Calculated properties

Calculations on the gas-phase dissociative electron attachment e⁻ + BH3(thf) → BH2(thf) + H⁻ (thf: tetrahydrofuran) with r2SCAN-D4//ωB97X-D3(BJ) (remark: not checked against measurements) yield a thermochemical threshold energy at 0 K of 3.42 eV.

With PBE0-D3(BJ)//ωB97X-D3(BJ), we obtain for the gas-phase dissociative electron attachment e⁻ + GaCl2(dmae) → GaCl2⁻ + dmae (dmae: 2-dimethylaminoethoxo) (remark: not checked against measurements) a thermochemical threshold energy at 0 K of 1.52 eV.

Calculations on the gas-phase dissociative ionization e⁻ + SiH2(iPr) → SiH(iPr)⁺ + H + 2 e⁻ with r2SCAN-D4//ωB97X-D3(BJ) (remark: not checked against measurements) yield a thermochemical threshold energy at 0 K of 10.70 eV.

Calculations on the CHF2⁻ + Br dissociation channel of electron attachment to an isolated CHF2Br molecule with r2SCAN-D4//ωB97X-D3(BJ) (remark: not checked against measurements) yield a thermochemical threshold energy at 0 K of 2.42 eV.

Calculations on the gas-phase dissociative ionization e⁻ + i-C3F7I → CF3CICF3⁺ + F + 2 e⁻ (parent molecule: heptafluoro-2-iodopropane) with PBE0-D3(BJ)//ωB97X-D3(BJ) yield a thermochemical threshold energy at 0 K of 13.56 eV.

With ωB97M-V//ωB97X-D3(BJ), we obtain for the gas-phase dissociative electron attachment e⁻ + PH2(CF3) → PH(CF3)⁻ + H (remark: not checked against measurements) a thermochemical threshold energy at 0 K of 1.44 eV.

With ωB97M-V//ωB97X-D3(BJ), we obtain for the ionizing electron collision that splits a free YCl molecule to give Cl + Y⁺ + 2e (remark: not checked against measurements; a ground state's spin is unsure; spin-contaminated) a thermochemical threshold energy at 0 K of 11.39 eV.

Calculations on e + MgH(C2H3) → MgH + C2H3⁻ (dissociative attachment, gas phase) with CCSD(T)//ωB97X-D3(BJ) (remark: not checked against measurements) yield a thermochemical threshold energy at 0 K of 2.43 eV.

With PBE0-D3(BJ)//ωB97X-D3(BJ), we obtain for the gas-phase dissociative ionization e⁻ + MnH(CO)4 → Mn(CO)4 + H⁺ + 2 e⁻ (remark: not checked against measurements; a ground state's spin is unsure) a thermochemical threshold energy at 0 K of 16.21 eV.

With CCSD(T)//ωB97X-D3(BJ), we obtain for the gas-phase dissociative ionization e⁻ + Nb(O)Me2 → NbMe2 + O⁺ + 2 e⁻ (remark: not checked against measurements; a large triples correction) a thermochemical threshold energy at 0 K of 21.43 eV.

Calculations on the gas-phase dissociative electron attachment e⁻ + Ru(dmae) → Ru + dmae⁻ (dmae: 2-dimethylaminoethoxo) with PBE0-D3(BJ)//ωB97X-D3(BJ) (remark: not checked against measurements; a ground state's spin is unsure; an atom's spin-orbit lowering may be too small) yield a thermochemical threshold energy at 0 K of 1.37 eV.

With B2GP-PLYP-D3(BJ)//ωB97X-D3(BJ), we obtain for the gas-phase ion-pair dissociation e⁻ + CHFCl → CFCl⁺ + H⁻ + e⁻ (remark: not checked against measurements) a thermochemical threshold energy at 0 K of 12.75 eV.